crystal & symmetry & method & volume per atom [Å³ per atom] \\
\hline
MgZnSe2 & P-4m2 & DFT-r2SCAN & 24 \\
ZrSr$_2$GeO$_6$ & R-3 & DFT-r2SCAN & 12 \\